Calculations on Co4HfZrSi4 (C2/m) (-2.4% biaxial strain in the (001) plane) with PBEsol yield a density of states within about 0.2 eV of the Fermi energy of 0.528 states/eV per atom, a strain energy per atom of 19.18 meV/atom and a direction-averaged in-plane stress σ<sub>ip</sub> (positive for tension) of -9.799 GPa.
Calculations on Sn<sub>2</sub>CGe (No. 187) with r2SCAN yield a density of states within about 0.2 eV of the Fermi energy of 0.607 states/eV per atom.